## Ba5Nb4O15 [P-3m1], Ir substituting for Nb (6-fold site), 1 in 4
HSE results
remark: doubtful: it includes the strain energy of another functional's geometry
energy of substitution: 8.74 eV

## Ti$_2$ZnMnO$_6$ [R3, no. 146], In on the Zn site (In$_{\mathrm{Zn}}$), 1 out of 4
HSE results
remark: doubtful: it includes the strain energy of another functional's geometry
energy of substitution: 1.68 eV

## In$_2$Cu$_2$PdPtZr$_2$ [P$\bar{4}$m2, no. 115], neutral Zr-on-Pt antisite (Zr$_{\mathrm{Pt}}$), pure-element reservoirs, 32-atom supercell
HSE results
remark: doubtful: it includes the strain energy of another functional's geometry
formation energy E$_f$: 4.21 eV

## NiSi, thin film exposing the (001) face, ~11 Å thick
GGA-PBEsol results
density of states within about 0.2 eV of the Fermi energy: 0.371 states/eV per atom

## CsRbOsO$_4$ [I$\bar{4}$, #82], potassium at the rubidium position, sublattice concentration 1/4
SG4 results
remark: doubtful
theoretical max. energy gap near E$_F$: 1.566 eV

## inverse perovskite TlCa$_3$N, neutral Ca vacancy (V$_{\mathrm{Ca}}$), pure-element reservoirs, 40-atom supercell
GGA-PBEsol results
formation energy E$_f$: 2.82 eV

## Al$_2$AgCo [P$\bar{3}$m1, no. 164]
PET-OMat-S (machine-learned potential) results
V/N: 14.5 Å3/atom

## L12 Pd$_3$Ti [Pm$\bar{3}$m, no. 221], Fe on the Ti site (Fe$_{\mathrm{Ti}}$), 1 out of 8
HSE results
electron spin polarization in an energy window around E$_F$: -15.06 %
total spin moment m$_s$ of the cell: 4.943 μB
maximum spin magnetic moment on a single atom: 3.938 μB

## Al$_2$Zn$_2$Ca, thin film exposing the (100) face, ca. 8 Å thick, outermost aluminum exchanged for germanium
LDA results
remark: doubtful
density of states within about 0.2 eV of the Fermi energy: 0.339 states/eV per atom

## Hf$_5$Se$_4$ [I4/m, no. 87], S on the Se site (S$_{\mathrm{Se}}$), 1 out of 12
HSE results
energy of substitution: -0.31 eV

## Ta4MoS3Se7 [Cm], As substituting for S (site 3 of 3), 1 in 9
r2SCAN+D3(BJ) results
density of states within about 0.4 eV of the Fermi energy: 0.522 states/eV per atom

## Mo$_4$W$_5$ [I4/mmm, no. 139]
HSE results
density of states within about 0.2 eV of the Fermi energy: 0.368 states/eV per atom

## Pt$_2$GeSi$_2$ (010) [P2$_1$/m, no. 11], 5.4 Å slab
HSEsol+SOC results
remark: doubtful: it includes the strain energy of another functional's geometry
specific surface energy: 1.50 J m⁻²

## Mn$_6$Cr$_2$Zr$_3$Hf [R3m, no. 160]
GGA-PBEsol results
crystallographic density D$_x$: 8.749 g/cm3
mean nearest-neighbour (NN) spacing: 2.548 Å
cell parameter a: 5.000 Å
cell length c: 23.29 Å
average distance from Zr to its 16 nearest neighbors: 2.917 Å
average distance from Hf to its 16 nearest neighbors: 2.913 Å

## Sc8As3PSe4 [R-3m], B substituting for Se (site 1 of 2), 1 in 8
LDA results
remark: doubtful: it includes the strain energy of another functional's geometry
energy of substitution: 3.51 eV

## Hg$_5$CdSe$_2$Te$_4$ [Cm, no. 8]
GGA-PBEsol results
cell parameter a: 14.96 Å
b: 4.521 Å
cell length c: 12.72 Å

## Al$_3$B$_5$N$_5$P$_3$ [Cm, no. 8], neutral Al vacancy (V$_{\mathrm{Al}}$) (site 3 of 3), 32-atom host supercell
vdW-DF-cx results
remark: doubtful: the moment doesn't fit the electron count, so bands are partly filled on this k-mesh
total spin moment m$_s$ of the cell: 0.836 μB
maximum spin magnetic moment on a single atom: 0.111 μB

## Ta2CN [Cmc21], (110) surface, 4.1 Å film
r²SCAN results
density of states within about 0.2 eV of the Fermi energy: 0.643 states/eV per atom

## ZrSe$_2$ [P6$_3$mc, no. 186], 2D sheet, 3 ML
TASK results
harmonic average of the effective mass of holes over crystal directions: 0.228 m₀

## ordered InP$_{0.625}$As$_{0.375}$ [P3m1, no. 156], neutral In-on-P antisite (In$_{\mathrm{P}}$) (site 1 of 5), pure-element reservoirs, 48-atom supercell
GGA-PBEsol results
formation energy E$_f$: 2.36 eV

## ZnBa$_2$ (110) [I4/mmm, no. 139], 8.6 Å slab
GGA-PBEsol results
specific surface energy: 0.44 J m⁻²

## Rh$_4$MgSr$_2$As$_3$ [C222, no. 21], Ga on the As site (Ga$_{\mathrm{As}}$) (4-fold site), 1 out of 9
GGA-PBEsol results
density of states within about 0.4 eV of the Fermi energy: 0.549 states/eV per atom

## RhGaSe3, Zn substituting for Ga in a sheet, 1 in 4
r2SCAN+D3(BJ) results
energy of substitution: 0.85 eV

## SrAs2O6 [P63/mcm], (10-11) surface, 5.9 Å film
r²SCAN results
specific surface energy: 0.84 J m⁻²

## Sn$_2$Al$_2$Ba [I4/mmm, no. 139], neutral Ba vacancy (V$_{\mathrm{Ba}}$), 25-atom host supercell
GGA-PBEsol results
remark: doubtful: the result may have an error that comes from the set-up or the analysis
average displacement of first-nearest-neighbor atoms away from the defect site: -0.012 Å

## Ag$_2$AsS$_3$ [Cm, no. 8], Se on the S site (Se$_{\mathrm{S}}$) (next to 2 Ag and 2 As), 1 out of 15
GGA-PBEsol results
density of states within about 0.4 eV of the Fermi energy: 0.379 states/eV per atom

## GaMoO$_4$ (110) [I4$_1$md, no. 109], 4.6 Å slab
GGA-PBEsol results
density of states within about 0.2 eV of the Fermi energy: 0.281 states/eV per atom
electron spin polarization in an energy window around E$_F$: 65.41 %
maximum spin magnetic moment on a single atom: 0.467 μB

## InGaTe [P3m1], (11-20) surface, 6.2 Å film
MACE-MPA-0 (machine-learned potential) results
specific surface energy: 0.24 J m⁻²

## Au$_2$CsP [Cmcm, no. 63]
BLYP results
electron effective mass m*: 0.23 m₀

## cubic double perovskite ReZnBa$_2$O$_6$, neutral Re vacancy (V$_{\mathrm{Re}}$), 40-atom host supercell
r2SCAN+rVV10 results
remark: doubtful: the moment doesn't fit the electron count, so bands are partly filled on this k-mesh
total spin moment m$_s$ of the cell: 2.364 μB
maximum spin magnetic moment on a single atom: 0.218 μB

## Cd2SnBr6 [C2/m]
SOGGA results
orientationally averaged electronic relative permittivity ε$_r$,∞: 4.400
isotropically averaged refractive index n(λ → ∞): 2.098

## Cu$_3$NiSc$_4$ (110) [P4/mmm, no. 123], 9.0 Å slab
r²SCAN results
work function Φ: 3.48 eV